Simulation summary

Q: What does r2SCAN with spin-orbit coupling give for CuAu-type AgInS2?
A: The valence-band-edge spin splitting calculated with r²SCAN is 0.000 meV, the r2SCAN k-linear spin-splitting coefficient at the VBM is 0.10 eV Å, the Rashba-like share of the spin pattern at the top of the valence band (r2SCAN meta-GGA) is 0.00 %, the r2SCAN spin splitting at the conduction band minimum is 0.000 meV and the linear-in-k spin-splitting parameter of the conduction band edge from r²SCAN is 0.17 eV Å.

Task: estimate the r2SCAN with spin-orbit coupling result for CdBeTe2 [P-4m2].
Answer: valence-band-edge spin splitting calculated with r²SCAN 0.000 meV, r2SCAN k-linear spin-splitting coefficient at the VBM 0.07 eV Å, Rashba-like share of the spin pattern at the top of the valence band (r2SCAN meta-GGA) 0.00 %, r2SCAN spin splitting at the conduction band minimum 0.000 meV and linear-in-k spin-splitting parameter of the conduction band edge from r²SCAN 0.18 eV Å

Task: estimate the r2SCAN with spin-orbit coupling result for rhombohedral K2Cd2W2Te4Br3Cl3 [R3, No. 146].
Answer: valence-band-edge spin splitting calculated with r²SCAN 502 meV, r2SCAN spin splitting at the conduction band minimum 50 meV and valley splitting Δv of the valence band edge at the r²SCAN level 502 meV

Q: What does r2SCAN with spin-orbit coupling give for triclinic PbC2NH8I2Br [P1, No. 1]?
A: The valence-band-edge spin splitting calculated with r²SCAN is 77 meV, the r2SCAN k-linear spin-splitting coefficient at the VBM is 1.01 eV Å, the Rashba-like share of the spin pattern at the top of the valence band (r2SCAN meta-GGA) is 67 %, the fraction of the valence-band-edge spin texture along a single axis (r2SCAN) is 81 % and the r²SCAN-calculated overall uniaxial share of spin polarisation at the valence band edge is 79 %.

Task: estimate the r2SCAN with spin-orbit coupling result for tetragonal CdBe3Te4 [P-4m2, No. 115].
Answer: valence-band-edge spin splitting calculated with r²SCAN 0.000 meV, r2SCAN k-linear spin-splitting coefficient at the VBM 0.11 eV Å, Rashba-like share of the spin pattern at the top of the valence band (r2SCAN meta-GGA) 0.00 %, r2SCAN spin splitting at the conduction band minimum 0.000 meV and linear-in-k spin-splitting parameter of the conduction band edge from r²SCAN 0.17 eV Å

Q: What does r2SCAN with spin-orbit coupling give for orthorhombic La13Bi11O24Se12 [Amm2, No. 38]?
A: The valence-band-edge spin splitting calculated with r²SCAN is 3 meV, the r2SCAN spin splitting at the conduction band minimum is 0.000 meV, the linear-in-k spin-splitting parameter of the conduction band edge from r²SCAN is 0.05 eV Å, the r2SCAN Rashba fraction of the CBM spin texture is 0.00 % and the valley splitting Δv of the valence band edge at the r²SCAN level is 3 meV.